Task: estimate the DFT (r2SCAN) result for antimony tritelluride (Sb2Te3) (P-3m1) (temperature: 600, carriers: holes, doping: 19).
Answer: P-wave velocity VP 2.5 km s⁻¹